compound	symmetry	theory	energy of mixing from RbInS2 and RbInSe2 in the R-3m structure [meV/atom]
Rb2In2SeS3	Pm	HSE06	7.099